formula, symmetry, system, functional, remark, result
Ta4N3, I4/mmm, "F in an interstitial position, F at its preferred site, with 5 Ta and 3 N in its coordination shell", r2SCAN meta-GGA, -, Bader charge on F -0.85 e; F Bader volume 8.3 Å³
"O-substituted AlSb (F-43m, 3.12% O occupancy on the Sb site, 5.4×10²⁰ cm⁻³)", -, "periodic array of neutral dopants, undoped r2SCAN+rVV10 lattice, site symmetry 3m, no SOC", HSE06 on r2SCAN geometries, not checked against measurements, theoretical Eg (undoped host) 1.739 eV
bare hexagonal La2O3(0001), -, "N atom (bonded to H and 2 Si, and to La of the surface) of intact adsorbed SiMe3(NHSiMe3), coverage 0.83 per nm²", r2SCAN ΔSCF on r2SCAN+rVV10 geometries, not checked against measurements, initial-state part of the N 1s shift (relative to N bonded to H and 2 Si in gaseous SiMe3(NHSiMe3)) 0.74 eV
Ir(CH2CHCH2)(CO)3* + O* → Ir(CH2CCH2)(CO)3* + OH* on Ir(111) (7.4 O/nm² precoverage), -, in-plane cell area 1.61 nm², optB88-vdW//rev-vdW-DF2, "the same calculation in rev-vdW-DF2 missed its lab check on clean surfaces' barriers; a ligand is bound by another atom than usual; an adsorbed state may be short-lived; the barrier may be far too high, as the path may not begin at the reactant's lowest pose", energy barrier measured from the isolated adsorbed reactants 1.55 eV
interstitial H in amorphous SnO2, -, 156-atom sample no. 1, r2SCAN + transition-state theory, a learned potential made the glass; not checked against measurements, H/D isotope effect on diffusivity (DH/DD) at 100 °C 2.9; H/D isotope effect on diffusivity (DH/DD) at 200 °C 2.1; H/D isotope effect on diffusivity (DH/DD) at 300 °C 1.8; H/D isotope effect on diffusivity (DH/DD) at 400 °C 1.6
"1T-HfSe2 monolayer, free-standing, with one top-side Se point vacancy and one V atom", -, "as-landed position, atom supplied from below", r2SCAN+rVV10, the spin state depends on the k-mesh, local magnetic moment on the V atom from Hirshfeld partitioning 1.11 Bohr magnetons; total magnetization 1 Bohr magnetons
"W-for-Cu substitution at the coincidence-site-lattice interface of θ-CuAl2(001) (Al-terminated) and TaN(0001) (WC-type, N-terminated)", -, "area per solute 1.08 nm², supercell with 3:15 surface cells, rotation angle 15°, in-plane strains in TaN of 0.1% and -3.7%", DFT (PBEsol), "not checked against measurements; an idealized interface, with no sites tried inside the TaN", "ΔE_seg for the lowest-energy segregation site, bulk CuAl2 substitutional reference (negative = attractive) -1.10 eV"
InP, -, "complex of a P-on-In antisite defect and Be replacing In, charge 0, Cs symmetry, local vibrational mode: the 2nd highest of 13 found about its light atoms", HSE06 at r2SCAN's lattice, further local modes may be missing, "harmonic vibrational frequency (64-site supercell, single k-point) 460 cm⁻¹"
Si vacancy plus 2 H atoms near the interface of Si4O5N2 on an Si(001) substrate, -, "d_int = 3.4 Å (in Si, from interface #1)", HSE06 hybrid DFT, one site in one model; one charge is only metastable; this method missed its lab check, "Et − Ev (+2/+1), Si -0.22 eV; Et − Ev (+1/0), Si -0.13 eV; Et − Ev (-1/-2), Si 1.33 eV"
H_i near the HfO2/SiO2/Si0.75Ge0.25(001) interface (Si0.75Ge0.25 strained to Si), -, "1.3 Å into the amorphous SiO2 from interface 1, the upper (001) face of Si0.75Ge0.25 against SiO2, bonded to 1 Si at charge +1, bonded to 1 Si at charge -1, Fermi level at the VBM of Si0.75Ge0.25, against H2 molecules", HISS, one site in one model; its rebonding leaves an atom further out short of a bond; not checked against measurements, "ΔEf, charge state 0 1.21 eV"
monoclinic ZrO2, -, "complex of Ti replacing Zr and Si replacing Zr, charge -1, spin 1/2, about C1 symmetry, nucleus: Zr with 7 O at 2.06 to 2.29 Å, 3.34 Å from the atom with the most spin", HSE06 hybrid DFT, hardly checked against measurements for such a metal; the isotropic part lacks core polarization, "b(⁹¹Zr) (axial hf coupling, A∥ = a + 2b) 0.35 MHz"
Ge(100)-(2×1):F with one F per dimer atom, -, "etch step (*Ge)2(*GeF)GeF + Cl2(g) → (*Ge)2GeClF + *GeClF (Cl2 breaking the Ge-Ge dimer bond), simulation cell of 1.28 nm²", rev-vdW-DF2//r2SCAN+rVV10, "r2SCAN+rVV10 missed its lab check on barriers; a lower path may exist; a state is metallic, and so sensitive to the k-mesh", "activation energy Ea with respect to the adsorbed reactant state 0.60 eV; ΔE‡ measured from the separated reactants 0.36 eV; reverse barrier 3.52 eV; Ea,overall (largest value of later-state energy minus earlier-state energy) 0.60 eV"